DFT results

| Formula | Symmetry | Method | Remark | Energy relative to the Pm order with 46% unlike pairs [meV/atom] |
|---|---|---|---|---|
| As₂TeSeBr₂ | #1 | DFT (LDA) | doubtful: it includes the strain energy of another functional's geometry | 86.28 |